Calculated properties

[r2SCAN meta-GGA] hexagonal Ru3Cr (#187), (11-20) surface plane, 6.7 Å slab: E_surf = 3.13 J/m^2
[EAM (force field)] tetragonal Cu2Ti3 (#139), (1 1 0) surface plane, 8.7 Å slab: E_surf = 1.47 J/m^2